{"compound": "alpha-Al2O3", "space_group": "R-3c", "system": "C on Al's site next to Mg on Al's site, charge +2, spin 1, about C1 symmetry, nucleus: Al with 6 O at 1.79 to 2.01 Å, 3.3 Å from the atom with the most spin", "method": "HSE06", "quadrupole coupling eQVzz/h of ²⁷Al [MHz]": -4.52, "field-gradient asymmetry η": 0.49, "net spin on the atom (in its Voronoi cell) [electrons]": -0.009, "net s spin on the atom (in its PAW sphere) [electrons]": -0.003, "net p spin on the atom (in its PAW sphere) [electrons]": -0.005, "net d spin on the atom (in its PAW sphere) [electrons]": -0.001}
{"compound": "wurtzite AlN", "space_group": "P63mc", "system": "Ir on Al's site, charge 0, spin 1, about C3v symmetry, nucleus: Al with 4 N at 1.85 to 1.89 Å, 3.16 Å from the atom with the most spin, mean of 6 alike", "method": "PBEsol on HSE06 geometries", "quadrupole coupling eQVzz/h of ²⁷Al [MHz]": -2.82, "net spin on the atom (in its Voronoi cell) [electrons]": 0.024}